First-principles data

crystal & space group & method & result & measured \\
\hline
CaN$_{3}$Re & C2/c & r2SCAN shifted to the HSE06 gap & refractive index at long wavelengths 2.53; electronic permittivity 6.43; refractive index at 589 nm 2.76; birefringence at long wavelengths 0.125; birefringence at 589 nm 0.253; Abbe number 7.3 & - \\
Bi3CuO6 & P2/m & hybrid DFT (HSE06) & theoretical band gap 1.5 eV & - \\
sodium ditungstate (Na$_{2}$W$_{2}$O$_{7}$) & Cmc2$_{1}$ & DFT (r2SCAN) & formation energy -2.3 eV per atom & Na2W2O7 (Cmce): formation enthalpy -2.262 eV/atom \\
Au$_{2}$GaGeLa & P4/nmm & DFT (r2SCAN) & states at Fermi level with spin-orbit coupling 0.34 per eV per atom & - \\
AgInSe2 & R3m & r2SCAN+rVV10 & mean Bader charge (Ag) 0.29 e; mean Bader charge (In) 1.09 e; mean Bader charge (Se) -0.69 e & - \\
GeMg$_{5}$Sc$_{6}$ & Cmmm & DFT (r2SCAN) & shear modulus 31.8 GPa; Young's modulus 80.2 GPa; Poisson ratio 0.26; density 2.90 g/cm³; hydrostatic bulk modulus 56.1 GPa; universal anisotropy index 4.0 & - \\
F$_{6}$MgO$_{2}$V$_{2}$ & C2 & hybrid DFT (HSE06) & theoretical band gap 3.2 eV & - \\
Ba$_{12}$P$_{2}$Sb$_{5}$ & C2/m & r2SCAN+rVV10 & magnetisation 0.035 T; spin polarisation at Fermi level 31 % & - \\